Calculated properties

When gaseous NbO2(OH)⁺ (doublet, cation of: hydroxodioxoniobium) is calculated with ωB97X-D3(BJ), the highest Hirshfeld spin population on one lone O on the central Nb is 0.91 and the Hirshfeld spin population on the hydroxo ligand is 0.00. When Ta substituting for W adjacent to V_S in free-standing monolayer 2H-WS2 is calculated with dielectric-dependent range-separated hybrid r2SCAN (remark: a charge is only barely stable), the most stable charge with Fermi level in mid gap is -1 e, the highest stable charge is 1 e and the lowest stable charge is -1 e. We ran r2SCAN+rVV10 on one N2 molecule in vitreous Si4O5N2 (most stable site in a single supercell, center 3.06 Å from the nearest unperturbed host atom, shortest guest–host distance d(N–O) = 2.93 Å, static) (remark: a learned potential made the glass) and found that its harmonic wavenumber of the guest with the glass held still (highest mode) is 2500 cm-1, its harmonic wavenumber of the guest with the glass held still (2nd highest mode) is 130 cm-1, its harmonic wavenumber of the guest with the glass held still (3rd highest mode) is 110 cm-1, its harmonic wavenumber of the guest with the glass held still (4th highest mode) is 100 cm-1, its harmonic wavenumber of the guest with the glass held still (5th highest mode) is 80 cm-1 and its harmonic wavenumber of the guest with the glass held still (6th highest mode) is 70 cm-1. When the gas-phase dissociation TiCl3(OtBu)⁺ → TiCl2(OtBu) + Cl⁺ is calculated with ωB97M-V//ωB97X-D3(BJ) (remark: not checked against measurements; the ion is at best metastable), the dissociation energy at 0 K is 6.79 eV. We ran r2SCAN+rVV10//rev-vdW-DF2 on AlH2Cl adsorbed on W(110) (remark: the same calculation in rev-vdW-DF2 missed its lab check on binding energies; some starts fell apart, so it may be short-lived) and found that its harmonic free energy of adsorption at 10 Pa (200 °C) is -2.60 eV, its harmonic free energy of adsorption at 10 Pa (300 °C) is -2.35 eV and its harmonic free energy of adsorption at 10 Pa (400 °C) is -2.11 eV. When CCHO(a) → HCO(a) + C(a) on the ruthenium (0001) surface is calculated with RPBE//rev-vdW-DF2, the activation barrier from the adsorbed reactant is 0.55 eV. When a Hf dopant on a B site (Hf_B) in zinc-blende BP (F-43m) (off-centre Hf configuration with q = +1, phonon–electron scattering omitted) is calculated with PBEsol (partly with r2SCAN force constants) + T-matrix and Boltzmann transport (remark: the same calculation in r2SCAN missed its lab check on dopants that give free carriers; from a small supercell, whose images affect the defect strongly), the lattice thermal conductivity at 300 K (1e17 defects/cm³) is 486 W/(m K), the lattice thermal conductivity at 300 K (1e18 defects/cm³) is 435 W/(m K), the lattice thermal conductivity at 300 K (1e19 defects/cm³) is 280 W/(m K) and the lattice thermal conductivity at 300 K (1e20 defects/cm³) is 96.6 W/(m K). When an O atom (bonded to 2 In and 1 Ga; 3.93 Å from the defect) at interstitial H (charge +1; as a hydroxyl; nearest metals Ga at 2.4 Å, In at 2.6 Å, Zn at 2.7 Å, Zn at 2.7 Å and Ga at 2.9 Å) in non-crystalline InGaZnO4 formed by cooling at 3 kelvin per picosecond is calculated with HSE06 on r2SCAN geometries (remark: such values missed their lab check; a learned potential made the glass), the quadrupole coupling C_Q of ¹⁷O is 5.56 MHz. When an interstitial Ni atom (Ni_i) in hafnium oxide (HfO2) (P42/nmc) (each chemical potential set to the energy per atom of the pure element) is calculated with HSE06 hybrid DFT (remark: a lower state may be missing; a hybrid suits this metal reservoir poorly; not checked against measurements), the formation energy with Fermi level at valence band top (charge -2) is 14.72 eV. We ran r2SCAN meta-GGA on an O atom (bonded to 2 In and 2 Zn at 1.96 to 2.17 Å) in amorphous In-Ga-Zn oxide (In:Ga:Zn = 2:1:2) (defect-free, quenched sample 1) (remark: such values missed their lab check; a learned potential made the glass) and found that its quadrupole coupling C_Q of ¹⁷O is 1.90 MHz and its field-gradient asymmetry η is 0.80. We ran harmonic transition-state theory on r2SCAN+rVV10//rev-vdW-DF2 on the reaction Rh(acac)3* → Rh(CH3C(O)CHC(CH2)O)(acac)2* + H* on Rh(111) precovered with 23.5 B per nm² (1.57 nm² cell, acac: acetylacetonate) (remark: the same calculation in rev-vdW-DF2 missed its lab check on clean surfaces' barriers; the layer has a lower arrangement that the search missed; the surface itself rearranges; the search may have missed a lower arrangement of the layer; the slab's lower magnetic state isn't used) and found that its log10 of the reaction probability per collision from the gas (300 °C) is -0.9. When the reaction CHC(C)NCHC* → CCHNCC* + CH* on Ni(111) is calculated with optB88-vdW//rev-vdW-DF2 (remark: not checked against measurements), the reaction energy (each species adsorbed separately) is -0.21 eV. We ran r2SCAN+rVV10 on phenol adsorbed on α-cristobalite SiO2(101) with 4.9 single silanols per nm² (intact molecule, surface coverage 0.61 nm^-2) and found that its deformation energy of the surface is 0.18 eV, its deformation energy of the adsorbate is 0.02 eV, its interaction energy of the deformed adsorbate and surface is -1.10 eV and its nonlocal dispersion term of the adsorption energy is -0.27 eV. We ran HSE06 on r2SCAN geometries on a Ga atom (bonded to 4 O; 3.37 Å from the defect) at an O vacancy (charge +2; the missing O was bonded to 2 In and 1 Ga; nearest metals In at 2.2 Å, Ga at 2.3 Å, In at 2.6 Å, In at 3.0 Å and Ga at 3.4 Å) in non-crystalline In–Ga–Zn oxide with [In]:[Ga]:[Zn] = 3:2:1 (remark: such values missed their lab check; a learned potential made the glass) and found that its quadrupole coupling C_Q of ⁷¹Ga is 16.4 MHz. We ran HSE06 hybrid DFT on an As dopant on a Ca site (As_Ca) in fluorite CaF2 (remark: the host's gap may be too narrow) and found that its transition level above valence band (+3/+1) is 2.49 eV, its transition level below conduction band (+3/+1) is 6.95 eV, its transition level above valence band (+1/0) is 5.92 eV, its transition level below conduction band (+1/0) is 3.52 eV, its transition level above valence band (0/-1) is 6.31 eV and its transition level below conduction band (0/-1) is 3.14 eV. When polar orthorhombic (Pca21) Hf0.5Zr0.5O2 with Ce on 12.5% of the cation sites ((001) film at 0% biaxial strain, one quasi-random Hf14Zr14Ce4O64 cell) is calculated with r2SCAN+rVV10 (remark: not checked against measurements), the mean static permittivity (at fixed strain) is 25.5, the static permittivity normal to the film (at fixed strain) is 27.7, the mean optical permittivity is 5.17, the static permittivity along the long axis a (at fixed strain) is 22.0, the static permittivity along b (at fixed strain) is 26.8 and the static permittivity along the polar axis c (at fixed strain) is 27.7. When an O atom (bonded to 3 Ga at 1.83 to 1.90 Å) in a-GaZnO (Ga:Zn = 5:1) (non-defective cell, melt-quench realization 1) is calculated with r2SCAN with semicore states (remark: such values missed their lab check; a learned potential made the glass), the quadrupole coupling C_Q of ¹⁷O is 6.68 MHz. We ran r2SCAN meta-GGA on C substituting for Si at the coincidence interface of tetragonal MoSi2(110) with β-Si3N4(0001) (most compressed Si site substituted (one solute per 0.53 nm²), 3:1 commensurate cells, misorientation 29.9°, Si3N4 strains 3.1% and 2.8%) (remark: not checked against measurements; an idealized interface, with no sites tried inside the Si3N4; the solute relaxes over 1 Å off that site) and found that its segregation energy from a substitutional site in bulk MoSi2 (negative if bound) is -1.59 eV. When the wet-chemical oxidation of the Ge-Ge bond in a GeH(OH)2-GeH3 cluster representing germanium by aqueous HO2⁻ (3 additional explicit water molecules, 1 M etchant, stepwise oxidation) is calculated with PBE0-D3(BJ)/SMD//B3LYP-D4 (remark: this method missed its lab check), the Gibbs energy of the reactant complex relative to the separated reactants (25 °C) is 5.4 kJ/mol, the Gibbs energy of the first transition state relative to the separated reactants (Ge-O forms, 25 °C) is 29.6 kJ/mol, the Gibbs energy of the intermediate relative to the separated reactants (adduct, 25 °C) is 20.4 kJ/mol, the Gibbs energy of the second transition state relative to the separated reactants (Ge-O forms, Ge-Ge breaks, O-O breaks and H transfer, 25 °C) is 71.3 kJ/mol and the Gibbs energy of the product complex relative to the separated reactants (25 °C) is -354.3 kJ/mol. When the reaction C2H4(g) → C2H4* (addition to dangling bonds; one C atom bonds to the bare site) at a bare C atom at a step's edge on otherwise H-covered 4H-SiC(0001) with bilayer steps (a neighbouring C bears H, 2.62 nm² cell) is calculated with transition-state theory on ωB97M-V//r2SCAN+rVV10 (remark: r2SCAN+rVV10 missed its lab check on barriers), the log10 of the rate of crossing the barrier in s⁻¹ (from the gas at 1 Torr, per free site, 1100 °C) is 1.5, the log10 of the rate of crossing the barrier in s⁻¹ (from the gas at 1 Torr, per free site, 1350 °C) is 1.7 and the log10 of the rate of crossing the barrier in s⁻¹ (from the gas at 1 Torr, per free site, 1600 °C) is 1.9. We ran optB88-vdW//rev-vdW-DF2 on Si2 adsorbed on Si-terminated tetragonal WSi2(112) (remark: the same calculation in rev-vdW-DF2 missed its lab check; the surface itself rearranges) and found that its formation energy (against SiH4(g) and H2(g)) is -0.29 eV. We ran ωB97X-D3(BJ) on gaseous GeHF3⁻ (doublet, anion of: trifluorogermane) and found that its largest F-Ge-H angle is 104 degrees. We ran r2SCAN meta-GGA on thin RuO2 layer, melted and quenched, on top of an hcp-Ru(10-10) surface (overlayer: 42 atoms/nm², samples averaged: 2, as-cut top interlayer distance: 0.78 Å, surface cell: 92 Å²) (remark: a learned potential made the layer) and found that its mean Ru-O bond length between added atoms and the substrate is 2.10 Å and its mean Ru-Ru bond length between added atoms and the substrate is 2.92 Å. When an In atom (neighbours O at 2.15, 2.17 and 2.18 Å; H at 1.96 Å; nearest metal In at 2.99 Å; 1.79 Å from the defect) with the most spin in its sphere at an O vacancy holding one H (charge 0; as H on metal; the missing O was bonded to 2 In and 1 Zn; nearest metals In at 1.8 Å, Zn at 2.0 Å, In at 2.2 Å, In at 3.5 Å and Ga at 3.5 Å) in non-crystalline In–Ga–Zn oxide with [In]:[Ga]:[Zn] = 4:2:3 is calculated with LAK on r2SCAN geometries (remark: a learned potential made the glass; it may ionize in a larger cell; this form is never the stable one in HSE06), the net s spin on the atom (in its PAW sphere) is 0.082 electrons, the net p spin on the atom (in its PAW sphere) is 0.059 electrons and the net d spin on the atom (in its PAW sphere) is 0.008 electrons. When a single molybdenum adatom on Co(0001) whose surface layer is a quarter Mn is calculated with r2SCAN+rVV10 (remark: not checked against measurements; the added element's arrangement is assumed), the hopping diffusion barrier in the easiest direction is 0.636 eV. When the aqueous cleavage of the Si-O bond of Si(OH)2-O in the ring Si(OH)2O(Si(OH)2O)2 (a cluster model of strained SiO2) by F⁻ (explicit solvation by 3 further H2O, 1 mol dm⁻³ etchant, by an associative mechanism) is calculated with ωB97M-V/SMD//B3LYP-D4 (remark: this method missed its lab check), the gas-phase electronic part of the Gibbs energy barrier at 25 °C is 0.9 kJ/mol, the continuum solvation part of the Gibbs energy barrier at 25 °C is 40.9 kJ/mol, the zero-point part of the Gibbs energy barrier at 25 °C is 3.9 kJ/mol, the thermal enthalpy part of the Gibbs energy barrier at 25 °C is -2.8 kJ/mol and the entropic (-TΔS) part of the Gibbs energy barrier at 25 °C is 7.4 kJ/mol. We ran RPBE on r2SCAN geometries on a Co dopant on a N site (Co_N) in tantalum nitride (Ta4N5) (I4/m) (energetically preferred site among the inequivalent ones) (remark: not checked against measurements) and found that its solution energy (against bulk Co and N2) is 2.79 eV. We ran HSE06 hybrid DFT on substitutional N at the O site in an amorphous SiO2 stack between Mo(110) electrodes with 1.8 extra O/nm² (in amorphous SiO2, 8.9 Å from the outermost electrode layer at interface 1, site with 2 Si nearest neighbours, areal density 8.9×10¹³ cm⁻²) (remark: one site in one model) and found that its charge state at the electrode's Fermi level is -1 e, its number of Bader electrons that the electrode gains from the defect is -0.45, its length of the N atom's shortest bond, to Si is 1.6 Å and its Bader charge of the N atom is -2.33 e. We ran r2SCAN with HSE06 band edges on interstitial F in monoclinic ZrO2 (P21/c) (in the growth that favours it most, with chemical potentials relative to the elements of -2.81 eV for F) (remark: a lower state may be missing; not checked against measurements) and found that its formation energy with Fermi level at valence band top (charge +2) is -0.28 eV, its formation energy with Fermi level at valence band top (charge -1) is 3.89 eV and its formation energy with Fermi level in mid gap is 1.29 eV. When one Se atom on free-standing pristine hexagonal bilayer SiO2 (at the transition state for passing through) is calculated with r2SCAN+rVV10, the distance from the sheet's mid-plane is 1.87 Å, the Bader charge of Se is -0.09 e, the magnetic moment in the PAW sphere of Se is 1.05 μB, the shortest distance from the guest Se to the sheet's O is 2.73 Å, the shortest distance from the guest Se to the sheet's Si is 3.08 Å and the largest displacement of an atom of the sheet is 0.12 Å. When a Ga atom (with a share of the trapped electrons; neighbours O at 1.88, 1.88 and 1.92 Å; nearest metal Ga at 2.48 Å; 4.72 Å from the defect) at an O vacancy holding one H (charge -1; as H on metal; the missing O was bonded to 2 Ga and 1 Zn; nearest metals Ga at 1.9 Å, Zn at 1.9 Å, Ga at 2.4 Å, Zn at 3.2 Å and Ga at 3.3 Å) in a-GaZnO (Ga:Zn = 1:1) is calculated with r2SCAN meta-GGA (remark: such values missed their lab check; a learned potential made the glass; metals trap two of the electrons, and in HSE06 such forms are almost never as stable as charge +1), the quadrupole coupling C_Q of ⁷¹Ga is -22.7 MHz and the field-gradient asymmetry η is 0.50. We ran RPBE//PBE0-D3(BJ) on the gas-phase reaction Ni(tmeda)Cl2 → Ni(tmeda)Cl + Cl (tmeda: tetramethylethylenediamine) (remark: not checked against measurements) and found that its reaction enthalpy at 298 K is 286.6 kJ/mol.